DFT results

compound & symmetry & system & theory & remark & formation energy [eV] \\
\hline
PtPdTe3Se & - & neutral Te vacancy (site 1 of 3) in a sheet, 24-atom cell, from the pure elements & PET-MAD-S 1.6 (machine-learned potential) & doubtful: it includes the strain energy of another functional's geometry & 1.28 \\
YRuRh$_{2}$C & P4/mmm & neutral missing rhodium atom, 30-atom supercell, elemental reference states & GGA-PBEsol & - & 1.21 \\
Sc$_{2}$Ni$_{3}$Si & P6$_{3}$/mmc & neutral missing nickel atom, 36-atom supercell, elemental reference states & GGA-PBEsol & - & 2.53 \\
PdAgO$_{2}$ & P2/m & neutral missing palladium atom (4-fold site), 24-atom supercell, elemental reference states & PET-MAD-S 1.6 (machine-learned potential) & - & 2.79 \\
PbCd$_{3}$SSe$_{3}$ & Pmm2 & neutral lead antisite on the sulfur site, 32-atom supercell, elemental reference states & HSE06 & - & 2.92 \\
AuIn$_{2}$Sn$_{2}$Sb & R$\bar{3}$m & neutral missing indium atom, 24-atom supercell, elemental reference states & HSE06 & doubtful: it includes the strain energy of another functional's geometry & 0.41 \\
Ag5Cu & P4/mmm & neutral Ag interstitial, 24-atom cell, Cu-rich & PET-OMat-S (machine-learned potential) & - & 1.82 \\
ordered Ga$_{0.375}$Al$_{0.625}$P$_{0.5}$As$_{0.5}$ & R3m & neutral missing arsenic atom (next to 4 Al), 48-atom supercell, elemental reference states & r2SCAN+D3(BJ)-ATM & doubtful: it includes the strain energy of another functional's geometry & 4.51 \\
Sr$_{2}$Cu$_{4}$InGe$_{3}$ & P$\bar{4}$m2 & neutral missing copper atom (site 1 of 3), 30-atom supercell, elemental reference states & SevenNet-l3i5 (machine-learned potential) & - & 0.64 \\
Na$_{3}$Ca$_{3}$AlSb$_{4}$ & P6$_{3}$mc & neutral missing sodium atom, 44-atom supercell, elemental reference states & optB88-vdW & doubtful: it includes the strain energy of another functional's geometry & 1.42 \\
In4AlN5 & Cm & neutral In vacancy (site 2 of 4), 30-atom cell, from the pure elements & r2SCAN+D3(BJ)-ATM & - & 6.50 \\
Sr3Mn2FeO9 & P3m1 & neutral Mn vacancy (site 1 of 2), 45-atom cell, from the pure elements & r²SCAN & doubtful & 7.49 \\
Cu$_{7}$Al & Fm$\bar{3}$m & neutral missing copper atom (next to 12 Cu), supercell of 32 atoms, under aluminum-rich conditions & HSE06 & doubtful: it includes the strain energy of another functional's geometry & 0.80 \\
MgY$_{3}$N & Pm$\bar{3}$m & neutral oxygen interstitial defect, 40-atom supercell, elemental reference states & GGA-PBEsol & - & -5.40 \\
Zr$_{2}$PdSi$_{2}$ & Immm & neutral palladium antisite on the silicon site, 35-atom supercell, elemental reference states & r²SCAN & - & 1.26 \\
Gd$_{2}$CuS$_{2}$Te$_{2}$O$_{14}$ & P$\bar{1}$ & neutral missing oxygen atom (site 3 of 7), 42-atom supercell, elemental reference states & GGA-PBEsol & - & 3.04 \\
Pb4SeTe3 & C2/m & neutral Pb vacancy (site 2 of 5), 48-atom cell, from the pure elements & r2SCAN+rVV10 & doubtful: it includes the strain energy of another functional's geometry & 2.43 \\
ZrNb$_{5}$N$_{6}$ & P$\bar{6}$m2 & neutral missing zirconium atom, 48-atom supercell, elemental reference states & HSE06 & doubtful: it includes the strain energy of another functional's geometry & 2.16 \\
BaPd$_{6}$Si$_{4}$ & P$\bar{6}$m2 & neutral native silicon interstitial, 33-atom supercell, elemental reference states & r2SCAN+D3(BJ)+SOC & doubtful: it includes the strain energy of another functional's geometry & 1.74 \\
Y$_{6}$GeP$_{2}$Se$_{3}$ & P$\bar{1}$ & neutral missing selenium atom (site 2 of 2), 36-atom supercell, elemental reference states & BEEF-vdW & doubtful: it includes the strain energy of another functional's geometry & 4.24 \\
Zn2Si3O8 & C2/m & neutral O vacancy (next to 1 Si), 39-atom cell, from the pure elements & GGA-PBEsol & - & 4.04 \\
PtAu$_{2}$Cu$_{3}$ & C2/m & neutral copper antisite on the platinum site, 36-atom supercell, elemental reference states & HSE06 & doubtful: it includes the strain energy of another functional's geometry & 0.34 \\
NbIrCo4 & F-43m & neutral N interstitial, 24-atom cell, from the pure elements & HSE06 & doubtful: it includes the strain energy of another functional's geometry & 0.37 \\
ZnMn2SnO6 & R3 & neutral Mn vacancy (site 1 of 2), 40-atom cell, from the pure elements & r2SCAN+rVV10 & - & 4.06 \\
TaNi$_{7}$ & P$\bar{6}$m2 & neutral missing nickel atom (site 3 of 3), supercell of 24 atoms, under tantalum-rich conditions & GGA-PBEsol & - & 1.61 \\
ordered In$_{0.5}$Al$_{0.5}$P$_{0.5}$As$_{0.5}$ & P$\bar{4}$m2 & neutral aluminum antisite on the arsenic site, 32-atom supercell, elemental reference states & GGA-PBEsol & - & 2.80 \\
K$_{2}$B$_{2}$Se$_{7}$ & P$\bar{1}$ & neutral missing selenium atom (site 3 of 4), 44-atom supercell, elemental reference states & GGA-PBEsol & - & 0.58 \\
FeIr$_{3}$Zn$_{2}$ & Cmmm & neutral missing zinc atom (site 1 of 3), 36-atom supercell, elemental reference states & r²SCAN & - & 2.75 \\
BaGa$_{3}$Si & I4mm & neutral native barium interstitial, 45-atom supercell, elemental reference states & SOGGA & doubtful: it includes the strain energy of another functional's geometry & 2.91 \\
TiRu$_{4}$Al$_{3}$ & I4/mmm & neutral missing titanium atom, 32-atom supercell, elemental reference states & r2SCAN+rVV10 & doubtful: it includes the strain energy of another functional's geometry & 5.53 \\
Mg$_{3}$ZrCu$_{4}$ & R$\bar{3}$m & neutral zirconium antisite on the magnesium site (14-fold site), 32-atom supercell, elemental reference states & r2SCAN+SOC & doubtful: it includes the strain energy of another functional's geometry & 0.11 \\
Zr3Ti3GaSb2 & P-62m & neutral Zr vacancy, 27-atom cell, from the pure elements & PET-OMat-S (machine-learned potential) & - & 2.86 \\